tetragonal GeNbTe in P4/nmm was studied in r2SCAN+rVV10, where its computed bandgap in the monolayer limit equals 0.00 eV.
Within r2SCAN, the neutral S vacancy in triclinic Ta$_6$S in P-1 (S-rich limit) is found to have an unrelaxed defect formation energy of 3.87 eV and a change in total magnetic moment of 0.0 μB.